DFT results

formula  system  method  remark  result
amorphous In-Ga-Zn oxide (In:Ga:Zn = 5:1:6)  Zn atom (bonded to 4 O; 2.25 Å from the defect) at an O vacancy (charge +2; the missing O was bonded to 2 In and 2 Zn; nearest metals In at 2.2 Å, Zn at 2.2 Å, Zn at 2.2 Å, In at 2.3 Å and Zn at 3.6 Å)  r2SCAN  such values missed their lab check; a learned potential made the glass; includes a lasting rearrangement of the glass  quadrupole coupling C_Q of ⁶⁷Zn 21.1 MHz; field-gradient asymmetry η 0.61
amorphous InGaZnO4 of low density (5.53 g/cm³)  Zn atom (bonded to 4 O at 1.91 to 2.11 Å), defect-free, quenched sample 3  r2SCAN with semicore states  such values missed their lab check; a learned potential made the glass; the sign means little, as η is near 1  quadrupole coupling C_Q of ⁶⁷Zn 22.7 MHz
amorphous In-Ga-Zn oxide (In:Ga:Zn = 4:2:3)  Zn atom (bonded to 5 O; 3.88 Å from the defect) at an O vacancy (charge +2; the missing O was bonded to 1 In, 1 Ga and 2 Zn; nearest metals Zn at 2.3 Å, Zn at 2.3 Å, Ga at 2.9 Å, Ga at 3.2 Å and In at 3.7 Å)  LAK on r2SCAN geometries  such values missed their lab check; a learned potential made the glass; includes a lasting rearrangement of the glass  quadrupole coupling C_Q of ⁶⁷Zn 7.2 MHz
amorphous InZnO_x (In/Zn = 1/3)  Zn atom (bonded to 4 O; 2.58 Å from the defect) at interstitial H (charge -1; as H on metal; nearest metals Zn at 1.7 Å, Zn at 1.8 Å, Zn at 2.5 Å, Zn at 2.6 Å and Zn at 3.0 Å)  LAK on r2SCAN geometries  such values missed their lab check; a learned potential made the glass; usually not the lowest form at this charge; includes a lasting rearrangement of the glass; the sign means little, as η is near 1  quadrupole coupling C_Q of ⁶⁷Zn 20.7 MHz
amorphous In-Ga-Zn oxide (In:Ga:Zn = 1:3:6)  Zn atom (bonded to 5 O at 2.01 to 2.16 Å) (the lower in coupling of 2 such), defect-free, quenched sample 4  HSE06 on r2SCAN geometries  such values missed their lab check; a learned potential made the glass  quadrupole coupling C_Q of ⁶⁷Zn 14.2 MHz
amorphous phase of In-Ga-Zn-O with 4:1:1 cation stoichiometry  Zn atom (bonded to 5 O; to 4 O without the defect; 3.11 Å from the defect) at interstitial H (charge -1; as H on metal; nearest metals In at 1.8 Å, In at 1.9 Å, Zn at 3.1 Å, In at 3.3 Å and Ga at 3.3 Å)  r2SCAN  such values missed their lab check; a learned potential made the glass; usually not the lowest form at this charge  quadrupole coupling C_Q of ⁶⁷Zn 33.5 MHz; field-gradient asymmetry η 0.35
amorphous In-Ga-Zn oxide (In:Ga:Zn = 3:1:1)  Zn atom (bonded to 4 O at 1.91 to 2.11 Å), defect-free, quenched sample 4  HSE06 on r2SCAN geometries  such values missed their lab check; a learned potential made the glass; the sign means little, as η is near 1  quadrupole coupling C_Q of ⁶⁷Zn 17.6 MHz
amorphous GaZnO_x (Ga/Zn = 1/5)  Zn atom (bonded to 3 O; to 4 O without the defect; 1.70 Å from the defect) at an O vacancy (charge 0; the missing O was bonded to 4 Zn; nearest metals Zn at 1.6 Å, Zn at 1.7 Å, Zn at 1.7 Å, Zn at 1.9 Å and Zn at 3.7 Å)  HSE06 on r2SCAN geometries  such values missed their lab check; a learned potential made the glass; the sign means little, as η is near 1  quadrupole coupling C_Q of ⁶⁷Zn 16.6 MHz
amorphous In-Ga-Zn oxide (In:Ga:Zn = 1:1:4)  Zn atom (bonded to 4 O at 1.88 to 2.04 Å), defect-free, quenched sample 2  r2SCAN  such values missed their lab check; a learned potential made the glass  quadrupole coupling C_Q of ⁶⁷Zn 32.1 MHz; field-gradient asymmetry η 0.38
amorphous phase of In-Ga-Zn-O with 2:1:3 cation stoichiometry  Zn atom (bonded to 3 O and 1 H; to 4 O without the defect; 2.01 Å from the defect) at an O vacancy holding one H (charge +1; as H on metal; the missing O was bonded to 1 In, 1 Ga and 2 Zn; nearest metals Ga at 1.8 Å, Zn at 2.0 Å, Zn at 2.4 Å, In at 2.6 Å and Zn at 3.5 Å)  LAK on r2SCAN geometries  such values missed their lab check; a learned potential made the glass  quadrupole coupling C_Q of ⁶⁷Zn 29.3 MHz
amorphous In-Zn oxide (In:Zn = 1:1)  Zn atom (bonded to 5 O; 3.74 Å from the defect) at an O vacancy (charge 0; the missing O was bonded to 3 In and 1 Zn; nearest metals Zn at 1.8 Å, In at 2.0 Å, In at 2.5 Å, In at 2.7 Å and Zn at 2.8 Å)  r2SCAN  such values missed their lab check; a learned potential made the glass  quadrupole coupling C_Q of ⁶⁷Zn 17.9 MHz; field-gradient asymmetry η 0.14
amorphous phase of In-Ga-Zn-O with 2:1:1 cation stoichiometry  Zn atom (bonded to 4 O; 3.34 Å from the defect) at an O vacancy (charge +2; the missing O was bonded to 1 In, 2 Ga and 1 Zn; nearest metals Ga at 2.1 Å, Ga at 2.2 Å, In at 2.7 Å, Ga at 3.0 Å and Zn at 3.1 Å)  HSE06 on r2SCAN geometries  such values missed their lab check; a learned potential made the glass; includes a lasting rearrangement of the glass; the sign means little, as η is near 1  quadrupole coupling C_Q of ⁶⁷Zn -16.9 MHz
amorphous GaZnO_x (Ga/Zn = 2/1)  Zn atom (bonded to 4 O; 3.08 Å from the defect) at an O vacancy holding one H (charge -1; as H on metal; the missing O was bonded to 2 Ga and 1 Zn; nearest metals Ga at 1.4 Å, Zn at 1.5 Å, Ga at 2.1 Å, Zn at 3.1 Å and Ga at 3.3 Å)  LAK on r2SCAN geometries  such values missed their lab check; a learned potential made the glass; metals trap two of the electrons, and in HSE06 such forms are almost never as stable as charge +1  quadrupole coupling C_Q of ⁶⁷Zn -30.3 MHz
amorphous phase of In-Ga-Zn-O with 5:1:3 cation stoichiometry  Zn atom (bonded to 3 O; to 4 O without the defect; 1.70 Å from the defect) at an O vacancy (charge 0; the missing O was bonded to 1 Ga and 2 Zn; nearest metals Ga at 1.6 Å, Zn at 1.7 Å, Zn at 1.8 Å, In at 3.0 Å and Ga at 3.4 Å)  LAK on r2SCAN geometries  such values missed their lab check; a learned potential made the glass  quadrupole coupling C_Q of ⁶⁷Zn 15.0 MHz
amorphous phase of In-Ga-Zn-O with 2:2:1 cation stoichiometry  Zn atom (neighbours O at 1.92, 1.93 and 2.05 Å; H at 1.64 Å; nearest metal In at 3.03 Å; 1.64 Å from the defect) at interstitial H (charge -1; as H on metal; nearest metals Zn at 1.6 Å, In at 1.9 Å, In at 3.0 Å, Zn at 3.3 Å and Zn at 3.3 Å)  r2SCAN  such values missed their lab check; a learned potential made the glass; usually not the lowest form at this charge; includes a lasting rearrangement of the glass  quadrupole coupling C_Q of ⁶⁷Zn 15.6 MHz; field-gradient asymmetry η 0.87
amorphous In-Ga-Zn oxide (In:Ga:Zn = 2:1:2)  Zn atom (bonded to 4 O at 1.93 to 2.10 Å), defect-free, quenched sample 2  LAK on r2SCAN geometries  such values missed their lab check; a learned potential made the glass  quadrupole coupling C_Q of ⁶⁷Zn -17.1 MHz
amorphous phase of In-Ga-Zn-O with 1:3:2 cation stoichiometry  Zn atom (bonded to 4 O at 1.89 to 2.06 Å), defect-free, melt-quenched sample 2  LAK on r2SCAN geometries  such values missed their lab check; a learned potential made the glass  quadrupole coupling C_Q of ⁶⁷Zn -19.9 MHz
amorphous In-Ga-Zn oxide (In:Ga:Zn = 3:2:1)  Zn atom (bonded to 4 O; 2.36 Å from the defect) at an O vacancy holding one H (charge -1; as H on metal; the missing O was bonded to 2 In, 1 Ga and 1 Zn; nearest metals Ga at 2.1 Å, In at 2.1 Å, Zn at 2.4 Å, In at 2.5 Å and In at 3.6 Å)  LAK on r2SCAN geometries  such values missed their lab check; a learned potential made the glass; metals trap two of the electrons, and in HSE06 such forms are almost never as stable as charge +1; includes a lasting rearrangement of the glass  quadrupole coupling C_Q of ⁶⁷Zn 18.6 MHz
amorphous GaZnO_x (Ga/Zn = 1/1)  Zn atom (bonded to 4 O at 1.89 to 2.11 Å), defect-free, melt-quenched sample 2  HSE06 on r2SCAN geometries  such values missed their lab check; a learned potential made the glass  quadrupole coupling C_Q of ⁶⁷Zn 19.9 MHz
amorphous phase of In-Ga-Zn-O with 1:1:2 cation stoichiometry  Zn atom (bonded to 4 O at 1.95 to 2.17 Å), defect-free, melt-quenched sample 6  r2SCAN with semicore states  such values missed their lab check; a learned potential made the glass  quadrupole coupling C_Q of ⁶⁷Zn 31.7 MHz
amorphous phase of In-Ga-Zn-O with 1:2:1 cation stoichiometry  Zn atom (bonded to 4 O at 1.91 to 2.10 Å), defect-free, melt-quenched sample 2  HSE06 on r2SCAN geometries  such values missed their lab check; a learned potential made the glass  quadrupole coupling C_Q of ⁶⁷Zn 20.2 MHz
amorphous GaZnO_x (Ga/Zn = 1/2)  Zn atom (bonded to 4 O at 1.90 to 2.15 Å), defect-free, melt-quenched sample 2  r2SCAN  such values missed their lab check; a learned potential made the glass  quadrupole coupling C_Q of ⁶⁷Zn 27.5 MHz; field-gradient asymmetry η 0.66